GaN(0001) surface with OH on three out of every four top Ga atoms and H$_2$O on the fourth, reaction O-H* + SiH3(NiPr2) → O-SiH3* + HNiPr2 (first ligand exchange), 1.05 nm² slab cell by rev-vdW-DF2//r2SCAN+rVV10 (remark: r2SCAN+rVV10 missed its lab check on barriers; other bonds change too; the polar slab has an unscreened field) -> activation energy referenced to an intermediate 0.30 eV, ΔE‡ measured from the infinitely separated reactants -0.15 eV, E$_b$,rev referenced to the adsorbed products 0.73 eV, overall activation energy, largest rise from any state to a later one, with desorption included 0.36 eV
α-quartz SiO$_2$(0001) (bare, siloxane-bridged surface, no silanols), etch step (*O)3SiF + HCl(g) → (*O)2SiClF + *OH (HCl breaking the Si-O back bond; once the site has reacted with 1 HF), periodic slab with a lateral area of 1.44 nm² by rev-vdW-DF2//r2SCAN+rVV10 (remark: r2SCAN+rVV10 missed its lab check on barriers) -> activation barrier relative to the adsorbed reactants 1.28 eV, transition-state energy minus the sum of the isolated reactant energies 1.06 eV, E$_a$,rev 0.32 eV, effective barrier (largest energy rise from an earlier to a later state along the pathway) 1.28 eV
hydrogen-terminated germanium (110) with one Ge-H bond per top-layer atom, etch step (*Ge)(*GeH)2Ge• + BCl3(g) → (*Ge)(*GeH)2GeCl + BCl2(g) (the dangling bond taking Cl from BCl3), periodic slab with a lateral area of 1.36 nm² by HSE06-D3(BJ)//r2SCAN+rVV10 with a ωB97M-V cluster correction (remark: r2SCAN+rVV10 missed its lab check on barriers; semilocal DFT tends to lower or remove radicals' barriers) -> activation barrier relative to the adsorbed reactants 1.51 eV, transition-state energy minus the sum of the isolated reactant energies 1.12 eV, overall activation energy (maximum energy rise from any state to any later state, desorption included) 1.77 eV
hydroxylated rutile-phase SnO$_2$(110) bearing 4.7 terminal and 4.7 bridging OH groups per nm², reaction O-H* + In(acac)3 → O-In(acac)2* + Hacac (first ligand exchange), 1.29 nm² slab cell by r2SCAN+rVV10 (remark: this method missed its lab check on barriers; crowded by its periodic images; sensitive to the slab's thickness; the saddle may be that of another motion) -> activation barrier relative to the adsorbed state 0.21 eV, ΔE‡ measured from the infinitely separated reactants -1.31 eV, reverse barrier height with respect to an intermediate 0.14 eV
bromine-terminated silicon (111) with one Si-Br bond per top-layer atom, etch step (*Si)3SiBr + H2O(g) → (*Si)3Si(OH) + HBr(g) (H2O replacing Br), periodic slab with a lateral area of 1.15 nm² by HSE06-D3(BJ)//r2SCAN+rVV10 with a ωB97M-V cluster correction (remark: r2SCAN+rVV10 missed its lab check on barriers; a higher saddle may lie on the way) -> activation barrier relative to the adsorbed reactants 1.70 eV, transition-state energy minus the sum of the isolated reactant energies 1.56 eV, reverse activation barrier with respect to the adsorbed final state 1.69 eV
NiCl$_2$(10$\bar{1}$4) surface, ligand transfer Cl* + CH3COOH → CH3COO* + HCl, which hands CH3COO to a top Ni atom (originally bonded to 5 Cl), lateral cell area of 1.44 nm² by r2SCAN+rVV10 (remark: this method missed its lab check on barriers) -> activation barrier relative to the adsorbed state 1.15 eV, relative energy of the transition state, with the separated reactants as zero 0.08 eV, reverse barrier height referenced to the adsorbed products 0.01 eV, overall energy barrier, desorption included (largest energy rise from any state to any later state) 1.32 eV
pristine Co(0001) surface, reaction SiH3* → SiH2* + H* (further dissociation; following SiH4 → SiH3* + H*; the grafted Si is bonded to three Co of the surface), 0.84 nm² slab cell by rev-vdW-DF2//r2SCAN+rVV10 (remark: not checked against measurements) -> E$_a$ 0.02 eV, E$_a$,rev 0.16 eV
hydroxylated wurtzite ZnO(10-10), with 3.0 terminal OH, 3.0 bridging OH and 3.0 H2O per nm², reaction O-H* + MoO2Cl2 → O-MoO2Cl* + HCl (first ligand exchange), periodic cell with a 1.34 nm² cross section by rev-vdW-DF2//r2SCAN+rVV10 (remark: r2SCAN+rVV10 missed its lab check on barriers; other bonds change too) -> energy barrier relative to the adsorbed reactants 0.60 eV, energy of the activated complex with the isolated reactants taken as zero -0.45 eV, reverse barrier (from the adsorbed state) 0.55 eV, overall activation energy (maximum energy increase from any state to any later state, including desorption) 0.71 eV
β-Si3N4(0001) with 6.0 NH2 and 6.0 NH per nm², etch step (*N)2(*NH)Si(NH2) + HCl(g) → (*N)2(*NH)SiCl + NH3(g) (HCl replacing NH2), 1.50 nm² cell by HSE06-D3(BJ)//r2SCAN+rVV10 (remark: r2SCAN+rVV10 missed its lab check on barriers; a higher saddle may lie on the way; the saddle covers only a later part of the step) -> activation barrier relative to the adsorbed state 1.92 eV, relative energy of the transition state, with the separated reactants as zero 0.84 eV, overall energy barrier, desorption included (largest energy rise from any state to any later state) 1.92 eV
NH-terminated TiN(111) with NH at every N site of the next layer, reaction N-TiCl3* + N2H4 → N-TiCl2(NHNH2)* + HCl (co-reactant's ligand exchange; following N-H* + TiCl4 → N-TiCl3* + HCl; the grafted Ti is bonded to one N and two NH of the surface), 0.93 nm² slab cell by r2SCAN+rVV10 (remark: this method missed its lab check on barriers) -> activation barrier relative to the adsorbed state 1.62 eV, ΔE‡ measured from the infinitely separated reactants 0.61 eV, reverse barrier height with respect to an intermediate 0.06 eV, overall activation energy, largest rise from any state to a later one, with desorption included 2.00 eV
amorphous La2O3, reaction La-O + NH3 → La-NH2 + H-O of one molecule with one La-O bond, at one 2.34 Å bond picked as typical, with the attacked La bonded to 7 O, and the leaving O to 4 La at angles of 96°, 102° and 102° to the bond by PBE0-D3(BJ) on r2SCAN+rVV10 geometries (remark: barely checked against measurements; a learned potential made the glass; other bonds change too; probably about 0.2 eV too low, to judge by coupled cluster on molecules; the search is unsure in glasses with a metal; includes the molecule's move from another atom, where it may react more easily; the attacked bond doesn't fully break; a higher saddle may lie on the way) -> transition-state energy above the molecule's lowest state beside the bond 1.44 eV
clean GaP(110), reaction Ga(C2H5)3(g) → Ga(C2H5)2* + C2H5* (dissociative adsorption; Ga(C2H5)2 goes to the P atom and C2H5 to the Ga atom) at two bonded surface atoms (bare Ga and bare P), 1.25 nm² cell by r2SCAN+rVV10 (remark: this method missed its lab check on barriers; no saddle was found; the barrier from the intact adsorbed state is unknown) -> activation energy measured from the first image of the path 0.00 eV
($\bar{1}$11) surface of monoclinic ZrO$_2$, hydroxylated with 2.3 terminal and 2.3 bridging OH plus 2.3 H$_2$O per nm², reaction O-H* + MoO2Cl2 → O-MoO2Cl* + HCl (first ligand exchange), periodic cell with a 1.33 nm² cross section by r2SCAN+rVV10 (remark: this method missed its lab check on barriers; other bonds change too; the saddle covers only part of the step; the saddle may be that of another motion) -> energy barrier relative to the adsorbed reactants 0.73 eV, energy of the activated complex with the isolated reactants taken as zero -1.45 eV, reverse barrier, transition-state energy minus that of an intermediate 0.94 eV, overall activation energy (maximum energy increase from any state to any later state, including desorption) 1.05 eV
clean (2×4)-reconstructed (001) surface of InP with mixed dimers, reaction CCl4(g) → CCl3* + Cl* (dissociative adsorption; CCl3 goes to the P atom and Cl to the In atom) at the two atoms of one dimer (bare In and bare P), 2.77 nm² slab cell by RPBE//r2SCAN+rVV10 (remark: r2SCAN+rVV10 missed its lab check on barriers) -> activation barrier relative to the adsorbed state 0.22 eV, ΔE‡ measured from the infinitely separated reactants 0.34 eV, E$_a$,rev 1.80 eV, overall reaction barrier, maximum energy rise from any state to a subsequent state 0.34 eV
Ge-terminated Si(001)-(2×1), clean apart from the reaction site, with Ge as the top atomic layer, reaction SiHCl2* → SiHCl* + Cl* (decomposition of an adsorbed fragment; the group's Cl moves to a surface Ge atom that is three or more bonds from its site, and its Si atom bonds to a surface Ge atom that is two bonds from its site) at the two atoms of one dimer (Ge-SiHCl2 and Ge-H), 2.36 nm² slab cell by r2SCAN+rVV10 (remark: this method missed its lab check on barriers; the reference surface relaxed to a lower form) -> E$_a$ 0.79 eV, E$_a$,rev 0.43 eV
monolayer MoS2, with one top S in 16 missing, etch step PF3(g) → F (on 2 Mo) + PF2 (near the surface, with no covalent bond to it) (PF3 breaking its P-F bond), 1.40 nm² cell by r2SCAN+rVV10 (remark: not checked against measurements) -> activation barrier relative to the adsorbed reactants 1.46 eV, transition-state energy minus the sum of the isolated reactant energies 1.21 eV, E$_a$,rev 0.30 eV, effective barrier (largest energy rise from an earlier to a later state along the pathway) 1.46 eV
hydroxylated α-Al2O3(0001), with 15.3 bridging OH per nm², reaction O-H* + Sn(tBu)(NMe2)3 → O-Sn(tBu)(NMe2)2* + HNMe2 (first ligand exchange), 1.37 nm² cell by r2SCAN+rVV10 (remark: this method missed its lab check on barriers; a lower path may exist) -> energy barrier relative to the adsorbed reactants 0.90 eV, energy of the activated complex with the isolated reactants taken as zero -0.27 eV, reverse activation barrier E$_a$,r with respect to the adsorbed products 0.00 eV
bare Pd(111), reaction NH3 → NH2* + H* (dissociative adsorption), 1.05 nm² cell by RPBE//r2SCAN+rVV10 (remark: r2SCAN+rVV10 missed its lab check on barriers; its electronic state is in doubt) -> activation barrier relative to the adsorbed state 1.61 eV, ΔE‡ measured from the infinitely separated reactants 1.17 eV, E$_a$,rev 0.99 eV
amorphous AlOF, ligand transfer F* + GeCl4 → Cl* + GeFCl3, which hands Cl to a top Al atom (originally bonded to 4 F and 2 O), 1.39 nm² cell by r2SCAN+rVV10 (remark: this method missed its lab check on barriers; one site of one small amorphous model; the starting site has a lower form) -> activation barrier relative to the adsorbed state 0.91 eV, relative energy of the transition state, with the separated reactants as zero 0.37 eV, reverse barrier height referenced to the adsorbed products 0.95 eV, overall energy barrier, desorption included (largest energy rise from any state to any later state) 0.99 eV
GeSe$_2$ in non-crystalline form, reaction Se-Se + H2S → Se-SH + H-Se of one molecule with one Se-Se bond, for the bond with the lowest-energy transition state found by r2SCAN+rVV10 (remark: barely checked against measurements; a learned potential made the glass; probably about 0.2 eV too low, to judge by coupled cluster on molecules; a higher saddle may lie on the way) -> transition-state energy above the molecule's lowest state beside the bond 1.20 eV
otherwise uncovered Ge$_{0.875}$Sn$_{0.125}$(001)-2×1, commensurate with the germanium lattice at −1.9% strain, reaction Cl* + H* → HCl(g) (recombinative desorption) at neighbouring atoms of two dimers in one row (Ge-Cl and Ge-H), 2.56 nm² slab cell by r2SCAN+rVV10 (remark: this method missed its lab check on barriers; a state with two lone dangling bonds may have a lower, spin-polarized form; one random arrangement of the alloy; the saddle may be that of another motion) -> E$_a$ 1.50 eV, overall activation energy, largest rise from any state to a later one, with desorption included 1.81 eV
bare tetragonal W2N(001), of the β-Mo2N type, etch step *W + *NH2 + HF(g) → *W-F + NH3(g) (HF turning NH2 into NH3; once the site has reacted with 2 HF), lateral cell area of 1.46 nm² by rev-vdW-DF2//r2SCAN+rVV10 (remark: not checked against measurements; its electronic state is in doubt; the surface is metastable, as it has a lower form) -> activation barrier relative to the adsorbed state 0.70 eV, relative energy of the transition state, with the separated reactants as zero -0.02 eV, reverse barrier height referenced to the adsorbed products 1.26 eV
hydrogenated a-Si containing 10 atomic percent hydrogen (represented by H$_{12}$Si$_{108}$), reaction Si-Si + HCl → Si-Cl + H-Si of one molecule with one Si-Si bond, one bond picked for low E$_{TS}$, r = 2.29 Å, attacked Si coordination: 4 Si, leaving Si coordination: 4 Si at 62°/111°/138° to the bond by rev-vdW-DF2 on r2SCAN+rVV10 geometries (remark: barely checked against measurements; a learned potential made the glass; probably about 0.2 eV too low, to judge by coupled cluster on molecules; the attacked bond doesn't fully break) -> transition-state energy above the molecule's lowest state beside the bond 0.07 eV
Al$_2$SiO$_5$ in non-crystalline form, reaction Si-O + HCl → Si-Cl + H-O of one molecule with one Si-O bond, a single typical 1.63 Å bond between the attacked Si (bound to 4 O) and the leaving O (bound to 2 Si, bond angle 137°) by r2SCAN on r2SCAN+rVV10 geometries (remark: barely checked against measurements; a learned potential made the glass; other bonds change too; probably about 0.2 eV too low, to judge by coupled cluster on molecules; the search is unsure in glasses with a metal) -> transition-state energy above the molecule's lowest state beside the bond 1.51 eV